Calculated properties

compound	symmetry	theory	formation energy [eV/atom]
Si1 Sn2 Ti3 Zr3	#189	r²SCAN+SOC	-0.69